{"formula": "Pca2_1 ZrO₂ (101) slab in vacuum (8 cation layers)", "case": "polar axis c, with 1 × (NH2⁻ added on the positive face and H⁺ added on the negative face) per 37 Å² cell", "xc": "PBEsol on r2SCAN+rVV10 geometries", "remark": "not checked against measurements", "surface energy (mean of both faces, relative to the crystal and free NH3 at 0 K) [J/m2]": 1.3, "energy relative to the bulk monoclinic (P21/c) phase and free NH3 at 0 K [meV per cation]": 424.1, "energy of the crystal that it was cut from relative to the bulk monoclinic (P21/c) phase [meV per cation]": 52.3, "energy change from the bare film (per pair of charges put on the faces, taking up NH3, negative if favorable) [eV]": -2.307}
{"formula": "Pca2_1 HfO₂ (010) slab in vacuum (6 cation layers)", "case": "polar axis c, 2×1 cell, bare", "xc": "LDA on r2SCAN+rVV10 geometries", "remark": "not checked against measurements", "surface energy (mean of both faces) [J/m2]": 2.0, "energy relative to the bulk monoclinic (P21/c) phase [meV per cation]": 605.7, "energy of the crystal that it was cut from relative to the bulk monoclinic (P21/c) phase [meV per cation]": 48.6, "magnitude of the difference between its faces' vacuum levels [eV]": 0.03}
{"formula": "Pca2_1 Hf₀.₅Zr₀.₅O₂ (111) slab in vacuum (3 cation layers)", "case": "polar axis c, Hf and Zr in alternate planes, 1×2 cell, with 1 × (O²⁻ added on the positive face and O²⁻ taken off on the negative face) per 91 Å² cell", "xc": "LDA on r2SCAN+rVV10 geometries", "remark": "not checked against measurements", "surface energy (mean of both faces) [J/m2]": 1.5, "energy relative to the bulk monoclinic (P21/c) phase [meV per cation]": 756.0, "energy of the crystal that it was cut from relative to the bulk monoclinic (P21/c) phase [meV per cation]": 43.3, "energy change from the bare film (per pair of charges put on the faces, negative if favorable) [eV]": -0.082, "vacuum level at the polarization's positive face minus that at its negative face [eV]": 0.14}